Calculated properties

DFT-r2SCAN gives Ba3Cd2P4 in C2/m an average volume per atom of 26 Å^3/atom.
SevenNet-l3i5 (machine-learned potential) gives Rb2CdGe in Cmcm an average volume per atom of 39 Å^3/atom.
DFT (LDA) predicts that MnFe3P4 in Pmm2 has an average volume per atom of 11 Å^3/atom.
MACE-MPA-0 (machine-learned potential) gives Cu2InGaO4 in P-6m2 an average volume per atom of 13 Å^3/atom.
DFT-r2SCAN predicts that KCuF6 in R-3 (remark: doubtful: two programs disagree under PBEsol) has an average volume per atom of 13 Å^3/atom.
BEEF-vdW predicts that Ag2IrI6 in R-3 has an average volume per atom of 36 Å^3/atom.
DFT-r2SCAN predicts that Ag2B2S3Se in C2 (C2 order with 46% unlike pairs) has an average volume per atom of 17 Å^3/atom.
OFR2 predicts that Co2Sn3 in P-3m1 has an average volume per atom of 17 Å^3/atom.
SCAN+rVV10 predicts that half-Heusler MgPtSn has an average volume per atom of 20 Å^3/atom.
MACE-MPA-0 (machine-learned potential) gives Ti2V2C3 in R3m (12 GPa) an average volume per atom of 10 Å^3/atom.
DFT (LDA) gives carbonyl sulfide (COS) in R3m an average volume per atom of 18 Å^3/atom.
DFT-PBEsol gives SnB2TiO6 in R-3 an average volume per atom of 11 Å^3/atom.